Calculated properties

| crystal | case | method | remark | ΔφBn on switching P from pointing toward the electrode to pointing away from it [eV] | change in electron Schottky barrier height on polarization reversal, scaled to a thick film (P away from minus toward the electrode) [eV] | λ_eff of the electrode/film interface [Å] |
|---|---|---|---|---|---|---|
| short-circuited NiAl(001)/AlN(0001)/NiAl(001) capacitor with a wurtzite film and Al-terminated electrodes | 8-cation-plane slab, NiAl in the CsCl structure epitaxially strained to the slab, atomically abrupt contacts, no domain walls | r2SCAN+rVV10 | this method missed its lab check; the electrode is strained by up to 6.0%; includes any change in the interface's bonding | -0.95 | -0.92 | -0.030 |